Calculated properties

Task: estimate the r²SCAN result for Ni solute in copper (Cu) [Fm-3m, no. 225] (remark: this method missed its lab check on differences between solutes).
Answer: equilibrium activation energy of diffusion by vacancies, from its most stable site 2.31 eV

Task: estimate the RPBE on r2SCAN geometries result for Mo solute in titanium (Ti) [P63/mmc, no. 194] (remark: the same calculation in r2SCAN missed its lab check on differences between solutes; this route is in doubt).
Answer: equilibrium activation energy of diffusion by vacancies, from its most stable site 2.35 eV

Q: What does r²SCAN give for La solute in iridium (Ir) [Fm-3m, no. 225] (remark: this method missed its lab check on differences between solutes; may not be converged with the cell's size; this route is in doubt)?
A: The equilibrium activation energy of diffusion by vacancies, from its most stable site is 2.99 eV.

Q: What does optB86b-vdW on r2SCAN geometries give for Al solute in tungsten (W) [Im-3m, no. 229] (remark: the same calculation in r2SCAN missed its lab check on differences between solutes)?
A: The equilibrium activation energy of diffusion by vacancies, from its most stable site is 5.02 eV.

Task: estimate the PBEsol on r2SCAN geometries result for Ru solute in zirconium (Zr) [P63/mmc, no. 194] (remark: the same calculation in r2SCAN missed its lab check on differences between solutes).
Answer: equilibrium activation energy of diffusion by vacancies, from its most stable site 2.83 eV

Q: What does PBEsol on r2SCAN geometries give for Al solute in rhenium (Re) [P63/mmc, no. 194] (remark: the same calculation in r2SCAN missed its lab check on differences between solutes)?
A: The equilibrium activation energy of diffusion by vacancies, from its most stable site is 5.05 eV.

Q: What does RPBE on r2SCAN geometries give for dissolved Nb in Mo [Im-3m] (remark: the same calculation in r2SCAN missed its lab check on differences between solutes)?
A: The equilibrium activation energy of diffusion by vacancies, from its most stable site is 4.01 eV.

Q: What does optB86b-vdW on r2SCAN geometries give for W solute in rhodium metal (Rh) [Fm-3m, no. 225] (remark: the same calculation in r2SCAN missed its lab check on differences between solutes)?
A: The equilibrium activation energy of diffusion by vacancies, from its most stable site is 4.29 eV.